Simulation summary

ZrCl4/θ-TaN(0001) with a full monolayer of NH on the next-layer N positions, molecular adsorption, coverage 1.12 nm⁻² / r2SCAN+rVV10 (remark: an idealized termination) / Bader net charge on the adsorbed molecule or its fragments: -0.21 e / adsorption-induced work function change: 3.34 eV
tetragonal (P42/nmc) ZrO2 co-doped with Al on 6.25% and Gd on 6.25% of the cation sites, with compensating vacancies on 3.12% of the O sites, cell and ions relaxed to zero stress, single Zr28Al2Gd2O62 SQS cell / r²SCAN (remark: not checked against measurements) / ε∞ (mean): 4.90
Ru(EtCp)2 adsorbed on Al-terminated RuAl(100) precovered with 1.2 (EtCp) per nm², 1.61 nm² of surface per periodic cell / rev-vdW-DF2 (remark: this method missed its lab check on clean surfaces; the search may have missed a lower arrangement of the layer) / adsorption energy, with more negative values meaning stronger binding: -0.86 eV / E_ads − E_ads(clean surface), positive if weaker: -0.12 eV
Rh_2 on bare β-Mo2N-type tetragonal W2N(001), best structure found, including reacted configurations / PBEsol (remark: it reacts with the surface, and a lower structure may well be missing; the surface is metastable, as it has a lower form) / minimum intra-cluster Rh-Rh bond length: 2.62 Å / d_min to surface N: 1.97 Å / cluster net charge from Bader analysis: -0.97 e / sum of the Hirshfeld spin moments of the cluster atoms: 0.0 μB / binding energy of the cluster to the surface, relative to the free cluster in the same frozen geometry (positive if bound): 10.88 eV
single O2 molecule in an interstitial position in low-density (4.75 g/cm³) amorphous InGaZnO4, void-adjacent site where it sits as triplet O2 in charge state 0, neither O bonded to a metal / HSE06 (remark: a learned potential made the glass; not checked against measurements, and a related check on crystals missed; one site in one model) / U_eff: 0.71 eV
clean (110) surface of tungsten, WCl5 adsorbed on a full inhibitor layer of aniline (bound by aniline → C6H6N* + ½ H2; 2.0 per nm²), less one molecule per cell,, at a gas pressure of 10 Pa, in a 1.48 nm² simulation cell / transition-state theory on r2SCAN+rVV10 (remark: not checked against measurements; with estimated vibrations) / log10 of the fractional coverage of physisorbed or chemisorbed intact molecules in equilibrium with the gas at 400 °C, not counting reactions: 0.0
hydroxylated monoclinic-phase ZrO2 (-111), bridging OH site density 4.5 per nm², reaction O-H* + O-Zr(NMe2)3* → (O)2Zr(NMe2)2* + HNMe2 (later ligand exchange; following O-H* + Zr(NMe2)4 → O-Zr(NMe2)3* + HNMe2; the grafted Zr is bonded to two O of the surface), cell cross-section 1.33 nm² parallel to the surface / r2SCAN+rVV10 (remark: this method missed its lab check on barriers; other bonds change too) / energetic span of the reaction path, desorption included (largest rise from any state to a later one): 1.57 eV
Si(100)-2×1:Cl, with a single Cl on every dimer atom, B2H6 adsorbed, cell footprint 1.18 nm² / r2SCAN+rVV10 / shortest B–Cl distance between the molecule and the surface (B in the molecule, Cl in the surface): 3.39 Å
La-doped wurtzite AlN with La on 25% of cation sites, filling adjacent (0001) planes one after another, Al36La12N48 cell at zero stress, uniform ferroelectric switching through the h-BN-like structure / PBEsol (remark: not checked against measurements) / total energy change on polarization reversal with the dopant configuration frozen: 0.8 meV per formula unit / Ps along c (ΔP/2): 111.8 μC/cm²
beta-Si3N4, S_N, lowest-energy structure taken separately for each charge / r²SCAN (remark: a doubtful state; not checked against measurements) / trap level Et − Ev (-1/+1): 3.28 eV / pressure coefficient of the (+1/-1) transition level relative to the valence band maximum: -4 meV/GPa / pressure derivative of the (+1/-1) level depth below the conduction-band minimum: 19 meV/GPa
amorphous 3:2:1 indium-gallium-zinc oxide, H atom (neighbours In at 2.02 Å (which has 5 O), In at 2.16 Å (5 O), In at 2.32 Å (4 O); nearest O at 2.53 and 2.81 Å) at an O vacancy holding one H (charge 0; as H on metal; the missing O was bonded to 3 In; nearest metals In at 2.0 Å, In at 2.3 Å, In at 2.5 Å, In at 3.0 Å and In at 3.5 Å) / HSE06 on r2SCAN geometries (remark: a learned potential made the glass; it may ionize in a larger cell; this form is never the stable one in HSE06) / s-orbital spin population in the atom's PAW sphere: 0.022 electrons
(0001) face of 4H-SiC with one hydrogen atom bonded to every surface silicon atom, etch step (*C)3SiH + O(g) → (*C)3Si• + OH(g) (O• taking H), computational cell spanning 0.98 nm² in the surface plane / rev-vdW-DF2//r2SCAN+rVV10 (remark: not checked against measurements; on the hexagonally stacked one of this polytype's two terraces; other bonds change too) / ΣE(isolated products) − ΣE(isolated reactants): -0.81 eV / ΔE (separated reactants → adsorbed products): -2.45 eV / E_des of the gaseous product: 1.64 eV
the reaction CO2* → CO* + O* on Si-terminated tetragonal MoSi2(112) precovered with 12.1 O per nm², 1.24 nm² cell / rev-vdW-DF2 (remark: this method missed its lab check on clean surfaces' barriers; the layer has a lower arrangement that the search missed; the barrier may be too high, as the path starts above the reactants' lowest state; the surface itself rearranges; the layer rearranges into a higher form than its reference, and a lower one may exist; may include a further rebuilding of the surface) / ETS relative to the gas-phase reactant: 0.79 eV
neutral Ag atom interacting with a neutral In atom in vacuum, lowest electronic state found, head-on collision, vs. center-of-mass energy / scalar-relativistic r2SCAN (remark: not checked against measurements) / classical turning point at 1 eV: 2.023 Å / classical turning point at 3 eV: 1.916 Å / classical turning point at 10 eV: 1.724 Å / classical turning point at 30 eV: 1.498 Å / classical turning point at 100 eV: 1.226 Å / classical turning point at 300 eV: 0.967 Å
p-OSG (SiCOH) with 2 CH3 per 3 Si (cell composition Si27C18O45H54), one N2 molecule, closest guest–host pair N···H at 2.90 Å, in one cell's bottleneck centred 2.87 Å from the nearest atom of the glass without the guest / r2SCAN on r2SCAN+rVV10 geometries (remark: not checked against measurements; the glass is a bond-switching model; a lower path may be missing; the top is approximate, as no saddle converged) / gas permeation barrier, taken as the maximum insertion energy along the easiest path through the glass with respect to the free gas: -0.02 eV / diffusion barrier (highest point on the lowest-barrier path through the glass, relative to the lowest-energy site): 0.02 eV
F/Ti(0001) (single adatom) / transition-state theory on RPBE with PBEsol's prefactor (remark: the same calculation in r2SCAN+rVV10 missed its lab check on barriers) / Γ_hop per path in the easiest direction at 25 °C: 1e+07 s⁻¹ / Γ_hop per path in the easiest direction at 100 °C: 1.5e+08 s⁻¹ / Γ_hop per path in the easiest direction at 250 °C: 3e+09 s⁻¹ / Γ_hop per path in the easiest direction at 400 °C: 1.6e+10 s⁻¹
bixbyite In2O3, Ti_In–V_In complex, charge -1, spin 1/2, on the In site with 6 O at a mean 2.18 Å and the In site with 6 O at a mean 2.19 Å, about C1 symmetry, nucleus: Ti with 6 O at 1.82 to 2.22 Å, part of the defect, 5.28 Å from the atom with the most spin / HSE06 (remark: transition-metal guests' couplings missed their lab check; this charge is never the stable one) / ⁴⁷Ti principal hyperfine coupling constant (smallest in magnitude): 0.04 MHz / principal value of A(⁴⁷Ti) with the second-largest magnitude: 0.05 MHz / principal value of A(⁴⁷Ti) with the largest magnitude: -0.05 MHz / core spin-polarisation contribution to the ⁴⁷Ti Fermi contact term: -0.01 MHz
Si2H6* → SiH3SiH2* + H* on the Si-terminated Mo3Si(110) surface / optB88-vdW//rev-vdW-DF2 (remark: not checked against measurements; an adsorbate has partly split) / ΔrE for separately adsorbed species: -0.28 eV
amorphous In-Zn-O with In:Zn = 1:1, O atom (bonded to 4 In at 2.11 to 2.46 Å), quenched structure 3, no defects / LAK on r2SCAN geometries (remark: such values missed their lab check; a learned potential made the glass) / ¹⁷O quadrupole coupling constant (C_Q): 2.51 MHz
Rh deposition on an Rh(111) substrate by thermal ALD with sequential exposures to Rh(C5H7O2)(CO)2 and H2O, doses: 10 Pa for 2 s then 100 Pa for 10 s, with 5 s purges, acac: acetylacetonate / a mean-field microkinetic model on RPBE//rev-vdW-DF2 (worse than guessing on published processes) (remark: this model missed its lab check; the model has no sink for the precursor's carbon, so any that stays limits growth; saturation is unsure, as dense layers rebuild the surface; no growth of Rh, with solid C favoured; that may be false, as this functional puts deposition too far uphill; a gap in growth may be false, as a full layer can jam in the model) / net Rh GPC at 400 °C: 0.065 atoms/nm²
amorphous SiOCN with 11 at.% H (Si40O40N18C10H14 model), reaction Si-N + H2 → Si-H + H-N of one molecule with one Si-N bond, one site chosen for a low-lying product: 1.75 Å bond, attacked Si with 2 O and 2 N neighbors, leaving N with 3 Si neighbors, angles to the bond 125° and 126° / transition-state theory on r2SCAN+rVV10 (remark: not checked against measurements; the glass is a bond-switching model; no tunnelling or back reaction) / common logarithm of the preexponential factor A in s⁻¹ (T = 25 °C, zero-point contribution included): 9.2 / log10 of the rate constant in s⁻¹ from the pre-reaction complex at 400 °C: -8.8 / log10 of the reaction rate per bond in s⁻¹ at 400 °C, in equilibrium with the gas at 1 bar: -11.0 / common logarithm of the preexponential factor A in s⁻¹ (T = 400 °C, zero-point contribution included): 9.2 / log10 of the rate constant in s⁻¹ from the pre-reaction complex at 900 °C: -1.3 / log10 of the reaction rate per bond in s⁻¹ at 900 °C, in equilibrium with the gas at 1 bar: -3.5
CH3C(CH2)NH2* → CH2C(CH2)NH2* + H* on the Al-terminated θ-CuAl2(001) surface / harmonic transition-state theory on optB88-vdW//rev-vdW-DF2 (remark: the same calculation in rev-vdW-DF2 missed its lab check on barriers) / 200 °C forward rate constant, log10(k/s⁻¹): -1.4 / 300 °C forward rate constant, log10(k/s⁻¹): 1.3 / 400 °C forward rate constant, log10(k/s⁻¹): 3.1 / log10 of the site-normalized backward rate constant in s⁻¹ at unit coverages, 300 °C: 4.4 / log10 of the probability of reaction per surface impingement from the gas at 300 °C: -1.5
amorphous In-Ga-O with In:Ga = 2:1, Ga atom (bonded to 4 O; 3.14 Å from the defect) at an O vacancy (charge +2; the missing O was bonded to 1 In and 2 Ga; nearest metals Ga at 2.3 Å, Ga at 2.4 Å, In at 2.4 Å, Ga at 3.1 Å and Ga at 3.1 Å) / LAK on r2SCAN geometries (remark: such values missed their lab check; a learned potential made the glass; the structure isn't a minimum in HSE06; includes a lasting rearrangement of the glass) / NQCC C_Q for Ga-71: -7.3 MHz
Pt [Fm-3m, #225], H_i, p(H2) = 1 bar, compound formation neglected / r2SCAN+rVV10 on rescaled r2SCAN geometries (remark: run without spin, though r2SCAN would give the crystal moments) / log10 of the hydrogen solubility (atoms per host atom) at 100 °C: -9.9 / log10 of the hydrogen solubility (atoms per host atom) at 400 °C: -6.6 / log10 of the hydrogen solubility (atoms per host atom) at 800 °C: -4.9